Computed values

Calculations on CdSnS (space group P3m1, trigonal) with CHGNet 0.3.0 (machine-learned potential) yield a volume of 24.4 Å³ per atom.

Calculations on Pd4NiCuSn2 (space group Pmmm) with HSE06 yield a bulk modulus of 155 GPa.